Within PBEsol, Mn substituting for Ni at the (111) twin boundary in MnP-type NiSi (0.88 solute atoms per nm²) (remark: not checked against measurements; the functionals disagree on the sign) is found to have a segregation energy from the same sort of site in bulk NiSi (negative if bound) at the most stable site of 0.01 eV.